Simulation summary

r²SCAN+D3(BJ)-ATM gives Sb replacing Sn (Sb_Sn) in CdZnSnSe₄ (I4̄, #82) (1/5 substitution) a computed widest gap near the Fermi level of 0.738 eV and a computed gap between filled and empty levels of 0.144 eV.

r²SCAN predicts that Hg substituting for Zn in ilmenite-type ZnTiO3 (R-3) (1 in 8) has a lattice constant a of 5.110 Å, a lattice constant c of 13.99 Å, a mean distance from the doped site to its 6 nearest neighbours of 2.319 Å and a change in volume per atom of 2.366 %.